Calculated properties

[r²SCAN+rVV10] isolated slab with 8 metal-atom layers built from bulk antipolar Pbca ZrO2 in the (010) orientation, Miller indices referred to a 10.1 × 5.3 × 5.1 Å cell, clean surface (remark: not checked against measurements): average nearest-neighbour bond length in cation plane 1 counted inwards from the surface (mean of upper and lower faces) = 2.061 angstrom, average nearest-neighbour bond length in cation plane 2 counted inwards from the surface (mean of upper and lower faces) = 2.141 angstrom, average nearest-neighbour bond length in cation plane 3 counted inwards from the surface (mean of upper and lower faces) = 2.149 angstrom, average nearest-neighbour bond length in cation plane 4 counted inwards from the surface (mean of upper and lower faces) = 2.150 angstrom
[r²SCAN+rVV10] a free-standing (001) film of 6 cation layers cut from polar orthorhombic (Pca21) HfO2, polar axis c, 1×2 cell, with 1 × (O²⁻ added on the positive face and O²⁻ taken off on the negative face) per 52 Å² cell (remark: not checked against measurements): mean nearest-neighbor cation–anion distance in cation layer 1 from the polarization's positive face = 2.031 angstrom, mean nearest-neighbor cation–anion distance in cation layer 2 from the polarization's positive face = 2.123 angstrom, mean nearest-neighbor cation–anion distance in cation layer 3 from the polarization's positive face = 2.138 angstrom, mean nearest-neighbor cation–anion distance in cation layer 4 from the polarization's positive face = 2.129 angstrom, mean nearest-neighbor cation–anion distance in cation layer 5 from the polarization's positive face = 2.123 angstrom, mean nearest-neighbor cation–anion distance in cation layer 6 from the polarization's positive face = 2.038 angstrom